Calculated properties

Compound & Space group & System & Method & Remark & Result \\
\hline
Rh₆CoTa & P4/mmm & - & PBEsol & - & magnetic moment per atom 0.36 μB per atom \\
SnCdCu₂SeTe₃ & Cm & - & MACE-MPA-0 (machine-learned potential) & - & VRH shear modulus G 15.49 GPa; E_VRH 41.49 GPa; ν (Hill average) 0.339; polycrystalline P-wave velocity 3.333 km/s; shear sound speed (polycrystalline) 1.645 km/s; Debye temperature ΘD from the average sound velocity 177.5 K \\
Os₂LaGe₂ & I4/mmm & - & MACE-MPA-0 (machine-learned potential) & - & lowest ω_opt(Γ) (< 0 if imaginary) 70.08 1/cm \\
Fe5In & Cmmm & - & BEEF-vdW & - & magnetic moment per atom 1.97 μB per atom \\
BiVO₃ & Pm3̄m & - & r2SCAN & not the ground state & N(E) within ~0.2 eV of EF 0.706 states/eV per atom; spin polarisation of the electronic states near the Fermi level 80.67 %; highest spin moment of any atom 1.407 μ_B \\
Ni₂IrTiGe₂ & P4mm & - & r²SCAN-L & doubtful: it includes the strain energy of another functional's geometry & E_f -0.33 eV atom⁻¹ \\
fluorite-type NiSi₂ & - & -1.5% isotropic strain within the (001) plane & GFN1-xTB (tight binding) & - & lowest ω_opt(Γ) (< 0 if imaginary) 150.8 1/cm \\
GeSc₂S₂Te₂ & Imm2 & [010] axis strained uniaxially by +1.5% & PBEsol & - & energy relative to the unstrained structure 2.375 meV atom⁻¹; axial stress under uniaxial loading (tensile positive) 2.052 GPa \\